* ruthenium silicide (RuSi) (C2/m, #12): HSE12s volume 14.3 Å³/atom
* Al4 Ga1 P1 Sb4 (R3m, #160): MS-PBEl volume 27.9 Å³/atom